Simulation summary

Crystal, Case, Functional, Remark, Result
W(C2H5) adsorbate on W(110), -, rev-vdW-DF2, -, net Bader charge on the adsorbate -0.22 e; work function change on adsorption (one adsorbate per 1.14 nm²) -0.85 eV; highest harmonic wavenumber of the adsorbate 3015 cm-1
cyclic surface species cyclo[CH2CH2CH2CH2CH] on the mixed aluminum/nickel-terminated NiAl(110) face, -, rev-vdW-DF2, -, net Bader charge on the adsorbate -0.64 e; work function change on adsorption (one adsorbate per 0.94 nm²) -0.29 eV; highest harmonic wavenumber of the adsorbate 2988 cm-1
Co(tmeda) adsorbed on Si-terminated CoSi2(111) precovered with 16.1 Si per nm², "1.12 nm² cell, tmeda: tetramethylethylenediamine", rev-vdW-DF2, -, net Bader charge on the adsorbate -0.31 e; work function change on adsorption -2.05 eV; highest harmonic wavenumber of the adsorbate 3049 cm-1
H2 + clean bixbyite In2O3(111) system, "non-dissociative adsorption, θ = 0.56 nm⁻²", r²SCAN+rVV10, -, net Bader charge on the adsorbate 0.00 e; vacuum level shift on adsorption -0.03 eV
[CH3][N]1[Si]2[N]([CH3])[C]12[CH3] adsorbed on Co(0001), -, rev-vdW-DF2, -, net Bader charge on the adsorbate 0.54 e; work function change on adsorption (one adsorbate per 0.85 nm²) -2.27 eV; highest harmonic wavenumber of the adsorbate 3045 cm-1
Mo(N(CH3)2)3 adsorbed on Mo(110), -, rev-vdW-DF2, -, net Bader charge on the adsorbate -0.38 e; work function change on adsorption (one adsorbate per 1.75 nm²) -0.92 eV; highest harmonic wavenumber of the adsorbate 2994 cm-1
IrOCp adsorbed on Ir(111), -, rev-vdW-DF2, -, net Bader charge on the adsorbate -0.15 e; work function change on adsorption (one adsorbate per 1.03 nm²) -0.62 eV; highest harmonic wavenumber of the adsorbate 3085 cm-1
"ZrCp(NMe2)3 adsorbed on TiN(111), with a full layer of NH in the places of the next N", "non-dissociative adsorption, θ = 0.68 nm⁻²", r²SCAN+rVV10, an idealized termination, net Bader charge on the adsorbate 0.00 e; work function change on adsorption 0.02 eV
SiHCl2 adsorbed on NiSi(111) exposing both Ni and Si atoms, -, rev-vdW-DF2, -, net Bader charge on the adsorbate -0.16 e; work function change on adsorption (one adsorbate per 1.16 nm²) 0.25 eV; highest harmonic wavenumber of the adsorbate 2153 cm-1
"clean c-TaN(100) substrate, distorted, after TaCl5 adsorption", "non-dissociative adsorption, θ = 0.65 nm⁻²", r²SCAN+rVV10, "the thin slab distorts; the surface is metastable, as it has a lower form", net Bader charge on the adsorbate -1.26 e; work function change on adsorption 1.32 eV
"Ti-precovered (17.6 atoms/nm²), Si-terminated C54-TiSi2(111) with adsorbed SiH3", supercell area of 1.36 nm², rev-vdW-DF2, the program warned about an electronic state; an adsorbed state may be short-lived, net Bader charge on the adsorbate -1.28 e; work function change on adsorption 0.13 eV; highest harmonic wavenumber of the adsorbate 1688 cm-1
SiMe3(NMe2) adsorbed on bare RuO2(110), "non-dissociative adsorption, θ = 0.85 nm⁻²", r²SCAN+rVV10, "the slab's magnetism is unchecked; the slab's magnetism is probably much exaggerated; at best metastable, as a reacted form is lower in r2SCAN+rVV10", net Bader charge on the adsorbate 0.27 e; work function change on adsorption -1.14 eV; magnitude of the adsorbate's Hirshfeld spin moment 0.00 μB
Al(N(CH3)2) adsorbed on Al-terminated θ-CuAl2(001) precovered with 13.7 O per nm², supercell area of 1.46 nm², rev-vdW-DF2, the surface itself rearranges; the layer rearranges into a lower form than its reference; may include a further rebuilding of the surface, net Bader charge on the adsorbate 1.71 e; work function change on adsorption -0.22 eV; highest harmonic wavenumber of the adsorbate 2986 cm-1
"NH2 on the Ge(100)-(2×1):H surface, one H on every dimer atom", "non-dissociative adsorption, θ = 0.78 nm⁻²", r²SCAN+rVV10, "at best metastable, as a reacted form is lower in r2SCAN+rVV10; a bond of the surface opens", net Bader charge on the adsorbate -0.52 e; vacuum level shift on adsorption -0.18 eV; magnitude of the adsorbate's Hirshfeld spin moment 0.01 μB
GaI3 on hydroxylated α-Al2O3(0001) with 15.3 bridging OH per nm², "non-dissociative adsorption, θ = 0.73 nm⁻²", r²SCAN+rVV10, -, net Bader charge on the adsorbate -0.03 e; vacuum level shift on adsorption 1.12 eV
3-hexyne adsorbed on amorphous SiO2 with 4.1 Si-CH3 per nm², "non-dissociative adsorption, θ = 0.69 nm⁻²", r²SCAN+rVV10, "one small patch, and a learned potential made the glass; at best metastable, as a reacted form is lower in r2SCAN+rVV10", net Bader charge on the adsorbate 0.01 e; vacuum level shift on adsorption 0.04 eV
N adsorption on bare α-MoO3(010), adsorbate loading of 0.77 per nm², r²SCAN+rVV10, "at best metastable, as a reacted form is lower in r2SCAN+rVV10; a bond of the surface opens", net Bader charge on the adsorbate -0.02 e; vacuum level shift on adsorption -0.03 eV; magnitude of the adsorbate's Hirshfeld spin moment 0.47 μB
CH2OH adsorbed on Ru(0001) precovered with 1.3 PhEt per nm², "1.59 nm² cell, PhEt: ethylbenzene", rev-vdW-DF2, -, net Bader charge on the adsorbate -0.33 e; work function change on adsorption -0.13 eV; highest harmonic wavenumber of the adsorbate 3444 cm-1
cyclo-[CH2CH2CH2CHCHCH] on Si-terminated Mo5Si3(110), -, rev-vdW-DF2, -, net Bader charge on the adsorbate -1.48 e; work function change on adsorption (one adsorbate per 1.01 nm²) -0.46 eV; highest harmonic wavenumber of the adsorbate 2962 cm-1
"Si(nPr)(OMe)3 adsorbed on Si(100)-(2×1), with one Cl on each dimer atom", "non-dissociative adsorption, θ = 0.42 nm⁻²", r²SCAN+rVV10, -, net Bader charge on the adsorbate 0.00 e; vacuum level shift on adsorption -0.20 eV
MeSH adsorbed on β-Si3N4(0001) with 6.0 NH2 and 6.0 NH per nm², "non-dissociative adsorption, θ = 0.67 nm⁻²", r²SCAN+rVV10, -, net Bader charge on the adsorbate -0.01 e; vacuum level shift on adsorption -0.03 eV
Ta(CH3)Cl surface species on a TaSi2(10-12) slab with silicon termination, -, rev-vdW-DF2, -, net Bader charge on the adsorbate 0.31 e; work function change on adsorption (one adsorbate per 1.53 nm²) -0.10 eV; highest harmonic wavenumber of the adsorbate 2988 cm-1
SiHF adsorbed on Ti5Si3(0001) exposing both Si and Ti atoms, -, rev-vdW-DF2, the program warned about an electronic state, net Bader charge on the adsorbate -0.95 e; work function change on adsorption (one adsorbate per 1.44 nm²) 0.19 eV; highest harmonic wavenumber of the adsorbate 1667 cm-1
Si-terminated IrSi(011) slab (axes b < a < c) carrying adsorbed P2, -, rev-vdW-DF2, -, net Bader charge on the adsorbate 0.05 e; work function change on adsorption (one adsorbate per 1.57 nm²) 0.00 eV; highest harmonic wavenumber of the adsorbate 330 cm-1
"atomic Cl adsorbed on hydroxylated monoclinic HfO2(-111), with 2.3 terminal OH and 2.3 bridging OH per nm²", adsorbate loading of 0.76 per nm², r²SCAN+rVV10, -, net Bader charge on the adsorbate -0.45 e; vacuum level shift on adsorption 0.18 eV; magnitude of the adsorbate's Hirshfeld spin moment 0.37 μB
NHN adsorbate on Rh(211), -, rev-vdW-DF2, -, net Bader charge on the adsorbate -0.71 e; work function change on adsorption (one adsorbate per 1.07 nm²) -0.35 eV; highest harmonic wavenumber of the adsorbate 3301 cm-1
"AlMe3 adsorbed on Cu(100), with half a layer of Cl in fourfold hollows (c(2×2))", "non-dissociative adsorption, θ = 0.99 nm⁻²", r²SCAN+rVV10, -, net Bader charge on the adsorbate 0.02 e; work function change on adsorption 0.28 eV
CoCp adsorbed on Co/Si-terminated CoSi(100) precovered with 13.7 Si per nm², supercell area of 1.17 nm², rev-vdW-DF2, -, net Bader charge on the adsorbate -0.26 e; work function change on adsorption -0.56 eV; highest harmonic wavenumber of the adsorbate 3150 cm-1
InMe3 adsorbed on bare wurtzite ZnO(10-10), "non-dissociative adsorption, θ = 0.75 nm⁻²", r²SCAN+rVV10, "partly dissociated, with a bond stretched by over 18%; at best metastable, as a reacted form is lower in r2SCAN+rVV10", net Bader charge on the adsorbate 0.20 e; vacuum level shift on adsorption -0.27 eV
Al(C2H5) adsorbed on Al3Sc(111) exposing both Al and Sc atoms, -, rev-vdW-DF2, -, net Bader charge on the adsorbate 0.41 e; work function change on adsorption (one adsorbate per 1.16 nm²) -0.17 eV; highest harmonic wavenumber of the adsorbate 2986 cm-1
Mo(NMe2)4 adsorbed on bare Cu2O(111), "coverage 0.81 per nm², intact", r²SCAN+rVV10, "partly dissociated, with a bond stretched by over 18%", net Bader charge on the adsorbate 0.16 e; vacuum level shift on adsorption -1.14 eV; magnitude of the adsorbate's Hirshfeld spin moment 1.86 μB